Computed values

Within HSE06, the neutral sulfur self-interstitial (S_i) in CdS6Zn5 [R3, rhombohedral] (24-atom cell, μ_i = μ_i(pure element)) (remark: doubtful: it includes the strain energy of another functional's geometry) is found to have a formation energy of 1.95 eV.